YRh₃C (Pm3̄m, no. 221), XPS Rh 3d signal, reference: rhodium, in space group 225 / r²SCAN / electron binding energy with the Fermi level taken as zero: 307.28 eV / shift in binding energy: 0.08 eV / initial-state component of the XPS chemical shift: -0.22 eV / core-hole screening contribution to the binding energy shift: 0.30 eV